First-principles data

According to HSE06 hybrid DFT, Ca2STe (R-3m) has a calculated band gap of 2.19 eV.